DFT results

At the HSE06 hybrid DFT level, a (100)-oriented SrIn2Bi surface (No. 59) (4.9 Å thick film) shows a vacuum work function of 3.9 eV.

At the r²SCAN+SOC level, a (100)-oriented Zr5TiC6 surface (No. 12) (6.9 Å thick film) shows a vacuum work function of 3.5 eV.

At the mTASK level, a (10-10)-oriented RhPt2Ga2 surface (No. 164) (10.7 Å thick film) shows a vacuum work function of 4.3 eV.

According to HSE06 hybrid DFT, a (110)-oriented RuNi3Al4 surface (No. 123) (8.3 Å thick film) has a vacuum work function of 4.9 eV.

According to r²SCAN+D3(BJ), the (100) surface of BaAuIn3 (I4mm) (7.1 Å film) has a vacuum work function of 3.6 eV.

According to optPBE-vdW, a (001)-oriented ordered Ta0.25Nb0.75O2 surface (No. 71) (7.0 Å thick film) (remark: doubtful: the cell may not be fully relaxed) has a vacuum work function of 4.5 eV.

According to GGA-PBEsol, a (10-11)-oriented La2Y3 surface (No. 166) (9.3 Å thick film) has a vacuum work function of 3.1 eV.

At the GGA-PBEsol level, a (100)-oriented Rh3BSn surface (No. 140) (11.4 Å thick film) shows a vacuum work function of 4.4 eV.

At the HSE06 hybrid DFT level, the (11-20) surface of Co2PdNi (P-6m2) (6.4 Å film) (remark: doubtful: the cells may be in different spin or electronic states, so their differences needn't come from the stated change) shows a vacuum work function of 4.3 eV.

According to r2SCAN meta-GGA, a neutral vacancy on the Cl sublattice in a sheet of RuTlOCl4 (28-atom simulation cell) (remark: doubtful) has a vacuum work function of 6.7 eV.

According to HISS, a (101)-oriented HfTa5Mo4 surface (No. 123) (9.5 Å thick film) has a vacuum work function of 3.7 eV.

At the HSE06 hybrid DFT level, a (100)-oriented La3Co surface (No. 62) (10.4 Å thick film) shows a vacuum work function of 2.9 eV.

At the HSE06 hybrid DFT level, a (010)-oriented YHfNi2Al4 surface (No. 38) (6.1 Å thick film) shows a vacuum work function of 4.1 eV.

According to r²SCAN+SOC, a (100)-oriented BaCu2Sb2 surface (No. 129) (9.3 Å thick film) has a vacuum work function of 3.8 eV.

According to HISS, a (100)-oriented Pt5Al surface (No. 12) (17.2 Å thick film) has a vacuum work function of 5.4 eV.

According to r2SCAN meta-GGA, a (001)-oriented Nb6Mo5Mn surface (No. 71) (13.4 Å thick film) has a vacuum work function of 4.6 eV.

According to r2SCAN meta-GGA, a (010)-oriented Sr2AgGe2 surface (No. 12) (9.3 Å thick film) has a vacuum work function of 2.9 eV.

According to GGA-PBEsol, a (10-10)-oriented PdNiIn3 surface (No. 164) (3.8 Å thick film) has a vacuum work function of 4.3 eV.

At the GGA-PBEsol level, a (10-10)-oriented Ca4Zn3Sn surface (No. 166) (6.0 Å thick film) shows a vacuum work function of 3.0 eV.

According to r2SCAN meta-GGA, a (100)-oriented Ir5Pt surface (No. 65) (3.8 Å thick film) has a vacuum work function of 5.8 eV.

According to LDA+SOC, a (110)-oriented CrCo2Ge Heusler alloy surface (4.0 Å thick film) has a vacuum work function of 4.8 eV.

At the HSE06 hybrid DFT level, the (001) surface of MnPt3Cu (Cmcm) (3.9 Å film) (remark: not the ground state) shows a vacuum work function of 5.0 eV.

According to GGA-PBEsol, a (101) thin film of VCr4Al (ca. 8 Å thick) has a vacuum work function of 4.1 eV.

At the r2SCAN meta-GGA level, a (100)-oriented Ag2Te2Se surface (No. 12) (10.4 Å thick film) shows a vacuum work function of 5.2 eV.